Calculated properties

β-niobium subnitride(10-11) surface; r²SCAN; E_surf: 2.82 J/m2
Co2O3 (cobalt sesquioxide) (#60), (211) surface, spin-restricted; r²SCAN; E_surf: 2.34 J/m2
ruthenium niobium oxide (RuNbO4) (#109), (112) surface; r²SCAN; E_surf: 1.50 J/m2
SnBe2SiP4(100) surface (#82); r²SCAN; E_surf: 1.13 J/m2
C2F6 (R-116) (#12), (100) surface; r²SCAN+rVV10; E_surf: 0.10 J/m2
zirconium nitride (Zr4N3) (#12), (001) surface; r²SCAN; E_surf: 2.05 J/m2
tetragonal perovskite lead titanium oxide(001) surface; r²SCAN; E_surf: 0.68 J/m2
L10 CoPt (P4/mmm), (201) surface; r²SCAN; E_surf: 2.04 J/m2
rubidium aluminum phosphide (RbAlP) (#12), (001) surface; r²SCAN+rVV10; E_surf: 0.29 J/m2
calcium gallium nitride (Ca2GaN) (#63), (150) surface; r²SCAN; E_surf: 0.63 J/m2
Y3As2Te (P-3m1), (10-12) surface; r²SCAN; E_surf: 0.68 J/m2
Ba-Au-In compound Ba2Au7In12 (#174), (21-31) surface; r²SCAN; E_surf: 0.56 J/m2
Nd5GeSe4(100) surface (#87); r²SCAN; E_surf: 0.80 J/m2
Hf-Ru-Al compound Hf2RuAl3 (#194), (11-20) surface; r²SCAN; E_surf: 2.04 J/m2
calcium yttrium copper arsenide (CaYCuAs2) (#186), (11-28) surface; r²SCAN; E_surf: 1.09 J/m2
TeI3Cl (Pmn21), (201) surface; r²SCAN+rVV10; E_surf: 0.17 J/m2